[DFT (r2SCAN)] ordered Zr1.5Ti0.5Zn in Cmmm: atomic volume = 19.2 A^3/atom
[r2SCAN+rVV10] KMgPaTe3 (potassium magnesium protactinium telluride) in P2_1/m: atomic volume = 35.0 A^3/atom
[r2SCAN+rVV10] BiCu2Te3 (bismuth copper telluride) in Cc: atomic volume = 28.9 A^3/atom
[DFT (r2SCAN)] GdPdHg in P-62m: atomic volume = 21.8 A^3/atom
[DFT (r2SCAN)] Sr3Ca4Ag4 in Immm: atomic volume = 33.1 A^3/atom
[DFT (r2SCAN)] Sr2In6Sn intermetallic in P-3m1: atomic volume = 28.8 A^3/atom
[DFT (r2SCAN)] Ac2CuAlO6 (actinium copper aluminum oxide) in P4/mmm: atomic volume = 11.8 A^3/atom
[DFT (r2SCAN)] Sr2Ni5Si4 (strontium nickel silicide) in C2/m: atomic volume = 16.8 A^3/atom
[DFT (r2SCAN)] Nb4AuZnC2 in P-6m2: atomic volume = 14.8 A^3/atom
[DFT (r2SCAN)] Co4PdGa5 intermetallic in P4/mmm: atomic volume = 12.2 A^3/atom
[DFT (r2SCAN)] La3Ir4Zn7 intermetallic in C2/m: atomic volume = 18.8 A^3/atom
[DFT (r2SCAN)] Ta2VPd9 intermetallic in P4/mmm: atomic volume = 15.2 A^3/atom